Simulation summary

amorphous La0.55Al0.45O1.5 by r²SCAN (remark: a learned potential made the glass) -> static dielectric constant 17.5
amorphous In0.81Ga0.19O1.5 by r²SCAN (remark: a learned potential made the glass) -> static dielectric constant 15.9
amorphous La44Zr35Al21 oxynitride with 50% N by r²SCAN (remark: a learned potential made the glass) -> static dielectric constant 24.5
amorphous HfO2-SiO2-Al2O3-TiO2 (26.5 mol% SiO2, 6.3 mol% TiO2 and 5.8 mol% Al2O3, balance HfO2) by r²SCAN (remark: a learned potential made the glass) -> static dielectric constant 12.0
amorphous Zn0.64Sn0.36O1.36 by r²SCAN (remark: a learned potential made the glass) -> static dielectric constant 14.8
amorphous Ge23As7Se39S31 by r²SCAN (remark: a learned potential made the glass) -> static dielectric constant 7.25
amorphous As31Se31Ge26Ga12 by r²SCAN (remark: a learned potential made the glass) -> static dielectric constant 14.1
amorphous Hf71Ba17Al12 oxynitride with 25% N by r²SCAN (remark: a learned potential made the glass) -> static dielectric constant 17.7
amorphous Te45Ge30Se25 by r²SCAN (remark: a learned potential made the glass) -> static dielectric constant 18.2
amorphous Zr0.77Al0.23O1.3N0.39 by r²SCAN (remark: a learned potential made the glass) -> static dielectric constant 21.6
amorphous SiO2-B2O3-MgO-Al2O3 (14.3 mol% B2O3, 10.7 mol% MgO and 4.8 mol% Al2O3, balance SiO2) by r²SCAN (remark: a learned potential made the glass) -> static dielectric constant 4.45
amorphous Si50Ge20Se30 by r²SCAN (remark: a learned potential made the glass) -> static dielectric constant 13.1
amorphous Se56Si44 by r²SCAN (remark: a learned potential made the glass) -> static dielectric constant 6.97
amorphous Ti0.68Hf0.2Te0.12O2 by r²SCAN (remark: a learned potential made the glass) -> static dielectric constant 26.7
amorphous Si0.78Zr0.22O1.24N0.51 by r²SCAN (remark: a learned potential made the glass) -> static dielectric constant 8.40
amorphous Ga0.41In0.32Zn0.27O1.365 by r²SCAN (remark: a learned potential made the glass) -> static dielectric constant 13.0
amorphous Ge36As34Te30 by r²SCAN (remark: a learned potential made the glass) -> static dielectric constant 25.4
amorphous Ge20Se50Te30 by r²SCAN (remark: a learned potential made the glass) -> static dielectric constant 13.2
amorphous In2O3-SnO2-HfO2 (41.8 mol% In2O3 and 7.1 mol% HfO2, balance SnO2) by r²SCAN (remark: a learned potential made the glass) -> static dielectric constant 16.1
amorphous In54Hf27Al19 oxide by r²SCAN (remark: a learned potential made the glass) -> static dielectric constant 16.3
amorphous ZrO2-Al2O3-HfO2-Y2O3 (19.6 mol% Al2O3, 13.9 mol% HfO2 and 7 mol% Y2O3, balance ZrO2) by r²SCAN (remark: a learned potential made the glass) -> static dielectric constant 16.8
amorphous ZrO2-La2O3-SiO2-TiO2 (29.9 mol% SiO2, 14.9 mol% La2O3 and 13.8 mol% TiO2, balance ZrO2) by r²SCAN (remark: a learned potential made the glass) -> static dielectric constant 17.7
amorphous Ga2O3-SnO2-ZnO (29 mol% Ga2O3 and 25.8 mol% ZnO, balance SnO2) by r²SCAN (remark: a learned potential made the glass) -> static dielectric constant 14.2
amorphous B68Ge16Si16 oxide by r²SCAN (remark: a learned potential made the glass) -> static dielectric constant 4.00